| Compound | Case | Theory | Atomic-sphere magnetic moment of the F at t = 6.88 fs [μB] | Atomic-sphere magnetic moment of the F at t = 15.17 fs [μB] | Atomic-sphere magnetic moment of the F at t = 24.17 fs [μB] | Atomic-sphere magnetic moment of the F at t = 36.17 fs [μB] | Atomic-sphere magnetic moment of the F at t = 51.17 fs [μB] |
|---|---|---|---|---|---|---|---|
| Si(111) with an on-top H monolayer (one per top Si) in which F replaces H at an areal density of 0.9 nm⁻² | recoil ejection of F from the surface, single recoil event of 6.639 eV, outermost F knocked outward at 0° to the surface normal, 1 F-Si bond to the substrate, 1.15 nm² supercell at 0 K | r2SCAN molecular dynamics | 0.00 | 0.00 | 0.00 | 0.44 | 0.50 |